Formula  Symmetry  Case  Functional  c-axis κl at T = 300 K obtained by solving the BTE at the HSE06 level [W m-1 K-1]  measured
hexagonal SnGaNaP2  P6_3mc, #186  temperature: 300  hybrid DFT (HSE06)  1.27  -
θ-alumina  C2/m, #12  temperature: 300, grain: 20  hybrid DFT (HSE06)  33.95  Al2O3 (sapphire, R-3c): thermal conductivity 32.5 W/(m K) (single crystal, along c)